1. MoTc [P-3m1], (21-32) surface: r2SCAN+rVV10 workfunction 4.43 eV
2. Tm2O3 [#167]: r2SCAN (remark: 4f moments left out) net spin moment 0.00 μ_B/atom